crystal; space group; experiment; method; calculated min. direct gap (incl. SOC) [eV]
HgZn3Te4; Pmn21; -; r2SCAN+rVV10; 0.93
wolframite-type GaTaO4; P2/c; -; r²SCAN; 4.25
monoclinic ordered Bi₂Se₀.₅S₂.₅; C2/m; -; r2SCAN+rVV10; 0.29
orthorhombic lithium palladium protactinium sulfide LiPdPaS₃; Cmcm; -; r2SCAN+rVV10; 0.82
double perovskite La₂MgPtO₆; -; -; r²SCAN; 2.51
trirutile-type Bi₂MgO₆; -; band gap = 1.61 eV (trirutile); r²SCAN; 0.14
orthorhombic barium calcium tungsten nitride Ba₂CaWN₄; Fddd; -; r²SCAN; 2.29
tetragonal barium hafnium sulfide Ba₆Hf₅S₁₆; I4/mmm; -; r2SCAN+rVV10; 1.14